First-principles data

Formula & Space group & Case & Theory & Remark & Frequency below which phonons carry 50% of the heat [THz] & Phonon mean free path at 50% cumulative thermal conductivity [nm] \\
\hline
rutile SnO2 & P42/mnm & Fe on Sn's site, charge -1, 5 unpaired electrons, no free-carrier scattering, 1e20 defects/cm³, 300 K, relaxation-time approximation & HSE06 (partly with r2SCAN force constants) + T-matrix and Boltzmann transport & the same calculation in r2SCAN missed its lab check on dopants that give free carriers; the defect's scattering is probably a little low; leaves out scattering by the defect's spin or reorientation & 2.9 & 81 \\